Calculated properties

r²SCAN gives Pd4InGa5 in Cm (+4.5% shear strain between [010] and [100]) a mean distance to the nearest neighbour of 2.566 Å, a shortest distance from Ga to its first shell of neighbours of 2.527 Å and a longest distance from Ga to its first shell of neighbours of 3.172 Å.